Calculated properties

## clean Rh(100) surface after uptake of 0.9 Cl atoms/nm², surface area of 1.15 nm² per cell
r2SCAN+rVV10 results
remark: from a provisional projection; its electronic state is in doubt
mean Cl-Rh ICOHP (added Cl bonded to 4 Rh): -1.46 eV
mean Cl-Rh bond order ICOBI (added Cl bonded to 4 Rh): 0.21